Computed values

CoAg6Al [P4/mmm, No. 123], cell parameters taken from CoPt6Al
functional: r2SCAN meta-GGA
magnetic moment: 0.00 μ_B/atom